Calculated properties

compound	space group	case	method	remark	result
Ca2RuPtO6 (calcium ruthenium platinum oxide)	C2/m	-	mBEEF	-	near-Fermi-level density of states (DOS, window half-width ≈ 0.2 eV) 0.092 states/eV per atom; spin polarization near EF -86.13 %; largest atomic spin magnetic moment 1.504 μB
SnTe2	P63mc	-3% biaxial strain in the (0001) plane	rev-vdW-DF2	doubtful: it relaxed to a cell whose proportions differ from the given one's by over 8%	near-Fermi-level density of states (DOS, window half-width ≈ 0.2 eV) 0.585 states/eV per atom; strain energy Es 9.914 meV atom⁻¹; mean biaxial stress (tension positive) -1.696 GPa
BiGaSO6	P312	-	DFT-HSE06	-	arithmetic mean of the Voigt and Reuss shear moduli 77.34 GPa; E_Hill 201.9 GPa; C11 324.2 GPa; C12 157.5 GPa; C13 97.92 GPa; C33 237.7 GPa
CaRhCoP2 (calcium rhodium cobalt phosphide)	I-4m2	+1.5% biaxial strain parallel to (100), zero out-of-plane strain	DFT-PBEsol	doubtful: the average over energy may be far from the value at the Fermi level itself, and can even change the other way	near-Fermi-level density of states (DOS, window half-width ≈ 0.2 eV) 0.626 states/eV per atom
AgPd2Zn	P4/mmm	started as P4/mmm	DFT-HSE06	-	computed band-gap energy 0.0 eV
Ti2N2S	P-3m1	-	DFT-r2SCAN	-	K0 181 GPa
AgLuBaS2Te	Cmcm	-	DFT-r2SCAN	doubtful	reciprocal of the direction-averaged inverse hole effective mass 0.476 mₑ
Zn5HgSe6 (zinc mercury selenide)	P1	-	DFT (LDA)	doubtful: it includes the strain energy of another functional's geometry	ΔEf -0.4 eV/atom
InGa3Sb2As2	P3m1	-	DFT-r2SCAN	-	theoretical density 5.448 g/cm^3; mean distance to the closest neighbouring atom 2.573 Å; a 4.237 Å; c-axis lattice parameter 14.06 Å; average of the 4 shortest interatomic distances from the Sb site 2.671 Å
Ti2PdNiSi4	Pm	-	PET-OMat-S (machine-learned potential)	-	atomic volume 14 Å3/atom
ScCuTe2 (scandium copper telluride)	R-3m	-	DFT-HSE06	-	C33 93.05 GPa; C44 5.31 GPa; Poisson's ratio (Voigt–Reuss–Hill average) 0.385
Mo2Ca2NO5	P4/mmm	in the Sr2Mo2NO5 lattice	DFT-r2SCAN	-	near-Fermi-level density of states (DOS, window half-width ≈ 0.2 eV) 0.246 states/eV per atom
CaMnAl6 intermetallic	P4/mmm	-	DFT (LDA)	-	near-Fermi-level density of states (DOS, window half-width ≈ 0.2 eV) 0.520 states/eV per atom; arithmetic mean of the Voigt and Reuss shear moduli 37.31 GPa; E_Hill 96.26 GPa; C11 104.4 GPa; C12 56.14 GPa; C13 64.16 GPa
Zr8Ir5RhNi2 intermetallic	Cm	-	HISS	-	near-Fermi-level density of states (DOS, window half-width ≈ 0.4 eV) 0.531 states/eV per atom
V2AgO6 (vanadium silver oxide)	P-1	-	DFT (LDA)	doubtful: it includes the strain energy of another functional's geometry	ΔEf -2.1 eV/atom
Pb2Cd4Se3Te3	Cm	-	PET-OMat-S (machine-learned potential)	-	ΔEf -0.4 eV/atom